We ran binary-encounter-Bethe (BEB) theory on Hartree-Fock orbitals with an ωB97M-V threshold on gaseous Ga(OH)(Me-amd)2 (name: bis(N,N'-dimethylacetamidinato)(hydroxo)gallium) (remark: not checked against measurements) and found that its total electron-impact ionization cross section Q_ion(50 eV) is 30.2 Å², its total electron-impact ionization cross section Q_ion(70 eV) is 32.5 Å², its total electron-impact ionization cross section Q_ion(100 eV) is 32.2 Å², its total electron-impact ionization cross section Q_ion(200 eV) is 26.2 Å², its total electron-impact ionization cross section Q_ion(500 eV) is 15.8 Å² and its total electron-impact ionization cross section Q_ion(1000 eV) is 9.74 Å². When gaseous GaH(PH3) (name: hydrido(phosphine)gallium) is calculated with binary-encounter-Bethe (BEB) theory on G0W0 levels//ωB97X-D3(BJ) (remark: not checked against measurements), the total electron-impact ionization cross section Q_ion(50 eV) is 9.66 Å², the total electron-impact ionization cross section Q_ion(70 eV) is 9.63 Å², the total electron-impact ionization cross section Q_ion(100 eV) is 8.96 Å², the total electron-impact ionization cross section Q_ion(200 eV) is 6.82 Å², the total electron-impact ionization cross section Q_ion(500 eV) is 4.04 Å² and the total electron-impact ionization cross section Q_ion(1000 eV) is 2.51 Å². We ran binary-encounter-Bethe (BEB) theory on G0W0 levels//ωB97X-D3(BJ) on gaseous MoCpCl (name: chloro(cyclopentadienyl)molybdenum) (remark: not checked against measurements) and found that its total electron-impact ionization cross section Q_ion(50 eV) is 21.3 Å², its total electron-impact ionization cross section Q_ion(70 eV) is 22.0 Å², its total electron-impact ionization cross section Q_ion(100 eV) is 21.1 Å², its total electron-impact ionization cross section Q_ion(200 eV) is 16.4 Å², its total electron-impact ionization cross section Q_ion(500 eV) is 9.52 Å² and its total electron-impact ionization cross section Q_ion(1000 eV) is 5.74 Å². When gaseous Rh(MeCp)(C2H4)2 (name: bis(ethylene)(methylcyclopentadienyl)rhodium) is calculated with binary-encounter-Bethe (BEB) theory on G0W0 levels//ωB97X-D3(BJ) (remark: not checked against measurements), the total electron-impact ionization cross section Q_ion(50 eV) is 33.4 Å², the total electron-impact ionization cross section Q_ion(70 eV) is 34.8 Å², the total electron-impact ionization cross section Q_ion(100 eV) is 33.6 Å², the total electron-impact ionization cross section Q_ion(200 eV) is 26.5 Å², the total electron-impact ionization cross section Q_ion(500 eV) is 15.5 Å² and the total electron-impact ionization cross section Q_ion(1000 eV) is 9.37 Å². When gaseous Ni(OH)(iPr-amd) (name: (N,N'-diisopropylacetamidinato)(hydroxo)nickel) is calculated with binary-encounter-Bethe (BEB) theory on G0W0 levels//ωB97X-D3(BJ) (remark: not checked against measurements), the total electron-impact ionization cross section Q_ion(50 eV) is 28.7 Å², the total electron-impact ionization cross section Q_ion(70 eV) is 31.2 Å², the total electron-impact ionization cross section Q_ion(100 eV) is 31.2 Å², the total electron-impact ionization cross section Q_ion(200 eV) is 26.0 Å², the total electron-impact ionization cross section Q_ion(500 eV) is 16.0 Å² and the total electron-impact ionization cross section Q_ion(1000 eV) is 9.90 Å². When gaseous Ir(EtCp)(C2H4) (name: (ethylcyclopentadienyl)(ethylene)iridium) is calculated with binary-encounter-Bethe (BEB) theory on G0W0 levels//ωB97X-D3(BJ) (remark: not checked against measurements), the total electron-impact ionization cross section Q_ion(50 eV) is 31.4 Å², the total electron-impact ionization cross section Q_ion(70 eV) is 32.6 Å², the total electron-impact ionization cross section Q_ion(100 eV) is 31.3 Å², the total electron-impact ionization cross section Q_ion(200 eV) is 24.5 Å², the total electron-impact ionization cross section Q_ion(500 eV) is 14.2 Å² and the total electron-impact ionization cross section Q_ion(1000 eV) is 8.58 Å². When gaseous Al(allyl)2 (name: bis(allyl)aluminium) is calculated with binary-encounter-Bethe (BEB) theory on G0W0 levels//ωB97X-D3(BJ) (remark: not checked against measurements), the total electron-impact ionization cross section Q_ion(50 eV) is 19.8 Å², the total electron-impact ionization cross section Q_ion(70 eV) is 20.3 Å², the total electron-impact ionization cross section Q_ion(100 eV) is 19.3 Å², the total electron-impact ionization cross section Q_ion(200 eV) is 14.8 Å², the total electron-impact ionization cross section Q_ion(500 eV) is 8.43 Å² and the total electron-impact ionization cross section Q_ion(1000 eV) is 5.05 Å². When gaseous AlH(NHtBu) (name: (tert-butylamido)hydridoaluminium) is calculated with binary-encounter-Bethe (BEB) theory on G0W0 levels//ωB97X-D3(BJ) (remark: not checked against measurements), the total electron-impact ionization cross section Q_ion(50 eV) is 17.5 Å², the total electron-impact ionization cross section Q_ion(70 eV) is 18.2 Å², the total electron-impact ionization cross section Q_ion(100 eV) is 17.3 Å², the total electron-impact ionization cross section Q_ion(200 eV) is 13.4 Å², the total electron-impact ionization cross section Q_ion(500 eV) is 7.70 Å² and the total electron-impact ionization cross section Q_ion(1000 eV) is 4.63 Å². We ran binary-encounter-Bethe (BEB) theory on Hartree-Fock orbitals with an ωB97M-V threshold on gaseous Sb(NEtMe)2(OH) (name: bis(ethylmethylamido)(hydroxo)antimony) (remark: not checked against measurements) and found that its total electron-impact ionization cross section Q_ion(50 eV) is 24.2 Å², its total electron-impact ionization cross section Q_ion(70 eV) is 25.9 Å², its total electron-impact ionization cross section Q_ion(100 eV) is 25.4 Å², its total electron-impact ionization cross section Q_ion(200 eV) is 20.2 Å², its total electron-impact ionization cross section Q_ion(500 eV) is 11.9 Å² and its total electron-impact ionization cross section Q_ion(1000 eV) is 7.22 Å². We ran binary-encounter-Bethe (BEB) theory on G0W0 levels//ωB97X-D3(BJ) on gaseous Si(NMe2)2(NEtMe) (name: bis(dimethylamido)(ethylmethylamido)silicon) (remark: not checked against measurements) and found that its total electron-impact ionization cross section Q_ion(50 eV) is 31.3 Å², its total electron-impact ionization cross section Q_ion(70 eV) is 32.8 Å², its total electron-impact ionization cross section Q_ion(100 eV) is 31.7 Å², its total electron-impact ionization cross section Q_ion(200 eV) is 24.8 Å², its total electron-impact ionization cross section Q_ion(500 eV) is 14.4 Å² and its total electron-impact ionization cross section Q_ion(1000 eV) is 8.69 Å². We ran binary-encounter-Bethe (BEB) theory on Hartree-Fock orbitals with an ωB97M-V threshold on gaseous Fe(CO)4(NMe3) (name: tetracarbonyl(trimethylamine)iron) (remark: not checked against measurements; its ionization threshold is unsure) and found that its total electron-impact ionization cross section Q_ion(50 eV) is 20.1 Å², its total electron-impact ionization cross section Q_ion(70 eV) is 22.6 Å², its total electron-impact ionization cross section Q_ion(100 eV) is 23.2 Å², its total electron-impact ionization cross section Q_ion(200 eV) is 20.0 Å², its total electron-impact ionization cross section Q_ion(500 eV) is 12.6 Å² and its total electron-impact ionization cross section Q_ion(1000 eV) is 7.86 Å². When gaseous SiH2(SiMe3) (name: dihydrido(trimethylsilyl)silicon) is calculated with binary-encounter-Bethe (BEB) theory on G0W0 levels//ωB97X-D3(BJ) (remark: not checked against measurements), the total electron-impact ionization cross section Q_ion(50 eV) is 17.7 Å², the total electron-impact ionization cross section Q_ion(70 eV) is 18.0 Å², the total electron-impact ionization cross section Q_ion(100 eV) is 16.9 Å², the total electron-impact ionization cross section Q_ion(200 eV) is 12.7 Å², the total electron-impact ionization cross section Q_ion(500 eV) is 7.16 Å² and the total electron-impact ionization cross section Q_ion(1000 eV) is 4.27 Å². When gaseous AlMe(OH) (name: hydroxo(methyl)aluminium) is calculated with binary-encounter-Bethe (BEB) theory on G0W0 levels//ωB97X-D3(BJ) (remark: not checked against measurements), the total electron-impact ionization cross section Q_ion(50 eV) is 8.34 Å², the total electron-impact ionization cross section Q_ion(70 eV) is 8.64 Å², the total electron-impact ionization cross section Q_ion(100 eV) is 8.28 Å², the total electron-impact ionization cross section Q_ion(200 eV) is 6.45 Å², the total electron-impact ionization cross section Q_ion(500 eV) is 3.74 Å² and the total electron-impact ionization cross section Q_ion(1000 eV) is 2.26 Å². We ran binary-encounter-Bethe (BEB) theory on G0W0 levels//ωB97X-D3(BJ) on gaseous MgH (name: magnesium monohydride) (remark: not checked against measurements) and found that its total electron-impact ionization cross section Q_ion(50 eV) is 4.62 Å², its total electron-impact ionization cross section Q_ion(70 eV) is 4.19 Å², its total electron-impact ionization cross section Q_ion(100 eV) is 3.59 Å², its total electron-impact ionization cross section Q_ion(200 eV) is 2.40 Å², its total electron-impact ionization cross section Q_ion(500 eV) is 1.24 Å² and its total electron-impact ionization cross section Q_ion(1000 eV) is 0.710 Å². When gaseous TeMe(NHtBu) (name: (tert-butylamido)(methyl)tellurium) is calculated with binary-encounter-Bethe (BEB) theory on G0W0 levels//ωB97X-D3(BJ) (remark: not checked against measurements), the total electron-impact ionization cross section Q_ion(50 eV) is 22.8 Å², the total electron-impact ionization cross section Q_ion(70 eV) is 23.5 Å², the total electron-impact ionization cross section Q_ion(100 eV) is 22.4 Å², the total electron-impact ionization cross section Q_ion(200 eV) is 17.2 Å², the total electron-impact ionization cross section Q_ion(500 eV) is 9.84 Å² and the total electron-impact ionization cross section Q_ion(1000 eV) is 5.90 Å². When gaseous Mo(NtBu)Me2 (name: (tert-butylimido)dimethylmolybdenum) is calculated with binary-encounter-Bethe (BEB) theory on G0W0 levels//ωB97X-D3(BJ) (remark: not checked against measurements), the total electron-impact ionization cross section Q_ion(50 eV) is 26.0 Å², the total electron-impact ionization cross section Q_ion(70 eV) is 27.1 Å², the total electron-impact ionization cross section Q_ion(100 eV) is 26.1 Å², the total electron-impact ionization cross section Q_ion(200 eV) is 20.5 Å², the total electron-impact ionization cross section Q_ion(500 eV) is 11.9 Å² and the total electron-impact ionization cross section Q_ion(1000 eV) is 7.18 Å². We ran binary-encounter-Bethe (BEB) theory on G0W0 levels//ωB97X-D3(BJ) on gaseous HfCl(NH2)2 (name: diamidochlorohafnium) (remark: not checked against measurements) and found that its total electron-impact ionization cross section Q_ion(50 eV) is 14.0 Å², its total electron-impact ionization cross section Q_ion(70 eV) is 14.5 Å², its total electron-impact ionization cross section Q_ion(100 eV) is 13.9 Å², its total electron-impact ionization cross section Q_ion(200 eV) is 10.8 Å², its total electron-impact ionization cross section Q_ion(500 eV) is 6.29 Å² and its total electron-impact ionization cross section Q_ion(1000 eV) is 3.79 Å². When gaseous TaCl3(NH2) (name: amidotrichlorotantalum) is calculated with binary-encounter-Bethe (BEB) theory on G0W0 levels//ωB97X-D3(BJ) (remark: not checked against measurements), the total electron-impact ionization cross section Q_ion(50 eV) is 17.4 Å², the total electron-impact ionization cross section Q_ion(70 eV) is 18.1 Å², the total electron-impact ionization cross section Q_ion(100 eV) is 17.3 Å², the total electron-impact ionization cross section Q_ion(200 eV) is 13.5 Å², the total electron-impact ionization cross section Q_ion(500 eV) is 7.76 Å² and the total electron-impact ionization cross section Q_ion(1000 eV) is 4.67 Å². We ran binary-encounter-Bethe (BEB) theory on G0W0 levels//ωB97X-D3(BJ) on gaseous W(O)Me (name: methyloxotungsten) (remark: not checked against measurements) and found that its total electron-impact ionization cross section Q_ion(50 eV) is 10.2 Å², its total electron-impact ionization cross section Q_ion(70 eV) is 10.7 Å², its total electron-impact ionization cross section Q_ion(100 eV) is 10.4 Å², its total electron-impact ionization cross section Q_ion(200 eV) is 8.28 Å², its total electron-impact ionization cross section Q_ion(500 eV) is 4.90 Å² and its total electron-impact ionization cross section Q_ion(1000 eV) is 2.98 Å². We ran binary-encounter-Bethe (BEB) theory on G0W0 levels//ωB97X-D3(BJ) on gaseous Ca(O2CH) (name: (formato)calcium) (remark: not checked against measurements) and found that its total electron-impact ionization cross section Q_ion(50 eV) is 8.90 Å², its total electron-impact ionization cross section Q_ion(70 eV) is 9.04 Å², its total electron-impact ionization cross section Q_ion(100 eV) is 8.62 Å², its total electron-impact ionization cross section Q_ion(200 eV) is 6.79 Å², its total electron-impact ionization cross section Q_ion(500 eV) is 4.02 Å² and its total electron-impact ionization cross section Q_ion(1000 eV) is 2.45 Å². When gaseous RuCpEt (name: (cyclopentadienyl)(ethyl)ruthenium) is calculated with binary-encounter-Bethe (BEB) theory on G0W0 levels//ωB97X-D3(BJ) (remark: not checked against measurements), the total electron-impact ionization cross section Q_ion(50 eV) is 26.0 Å², the total electron-impact ionization cross section Q_ion(70 eV) is 26.9 Å², the total electron-impact ionization cross section Q_ion(100 eV) is 25.9 Å², the total electron-impact ionization cross section Q_ion(200 eV) is 20.3 Å², the total electron-impact ionization cross section Q_ion(500 eV) is 11.9 Å² and the total electron-impact ionization cross section Q_ion(1000 eV) is 7.16 Å². When gaseous MoCpH (name: (cyclopentadienyl)hydridomolybdenum) is calculated with binary-encounter-Bethe (BEB) theory on G0W0 levels//ωB97X-D3(BJ) (remark: not checked against measurements; a ground state's spin is unsure), the total electron-impact ionization cross section Q_ion(50 eV) is 19.0 Å², the total electron-impact ionization cross section Q_ion(70 eV) is 19.6 Å², the total electron-impact ionization cross section Q_ion(100 eV) is 18.7 Å², the total electron-impact ionization cross section Q_ion(200 eV) is 14.5 Å², the total electron-impact ionization cross section Q_ion(500 eV) is 8.42 Å² and the total electron-impact ionization cross section Q_ion(1000 eV) is 5.08 Å². When gaseous Fe(dmbd)(CO)2 (name: dicarbonyl(2,3-dimethylbutadiene)iron) is calculated with binary-encounter-Bethe (BEB) theory on G0W0 levels//ωB97X-D3(BJ) (remark: not checked against measurements; a ground state's spin is unsure), the total electron-impact ionization cross section Q_ion(50 eV) is 24.3 Å², the total electron-impact ionization cross section Q_ion(70 eV) is 26.3 Å², the total electron-impact ionization cross section Q_ion(100 eV) is 26.2 Å², the total electron-impact ionization cross section Q_ion(200 eV) is 21.8 Å², the total electron-impact ionization cross section Q_ion(500 eV) is 13.4 Å² and the total electron-impact ionization cross section Q_ion(1000 eV) is 8.25 Å². We ran binary-encounter-Bethe (BEB) theory on G0W0 levels//ωB97X-D3(BJ) on gaseous RhMe (name: methylrhodium) (remark: not checked against measurements; a ground state's spin is unsure) and found that its total electron-impact ionization cross section Q_ion(50 eV) is 10.9 Å², its total electron-impact ionization cross section Q_ion(70 eV) is 11.3 Å², its total electron-impact ionization cross section Q_ion(100 eV) is 10.8 Å², its total electron-impact ionization cross section Q_ion(200 eV) is 8.63 Å², its total electron-impact ionization cross section Q_ion(500 eV) is 5.12 Å² and its total electron-impact ionization cross section Q_ion(1000 eV) is 3.12 Å². When gaseous InH2(NiPr2) (name: (diisopropylamido)dihydridoindium) is calculated with binary-encounter-Bethe (BEB) theory on G0W0 levels//ωB97X-D3(BJ) (remark: not checked against measurements), the total electron-impact ionization cross section Q_ion(50 eV) is 24.3 Å², the total electron-impact ionization cross section Q_ion(70 eV) is 25.7 Å², the total electron-impact ionization cross section Q_ion(100 eV) is 24.9 Å², the total electron-impact ionization cross section Q_ion(200 eV) is 19.8 Å², the total electron-impact ionization cross section Q_ion(500 eV) is 11.7 Å² and the total electron-impact ionization cross section Q_ion(1000 eV) is 7.13 Å². We ran binary-encounter-Bethe (BEB) theory on G0W0 levels//ωB97X-D3(BJ) on gaseous YMe2 (name: dimethylyttrium) (remark: not checked against measurements) and found that its total electron-impact ionization cross section Q_ion(50 eV) is 13.2 Å², its total electron-impact ionization cross section Q_ion(70 eV) is 13.3 Å², its total electron-impact ionization cross section Q_ion(100 eV) is 12.4 Å², its total electron-impact ionization cross section Q_ion(200 eV) is 9.36 Å², its total electron-impact ionization cross section Q_ion(500 eV) is 5.30 Å² and its total electron-impact ionization cross section Q_ion(1000 eV) is 3.17 Å².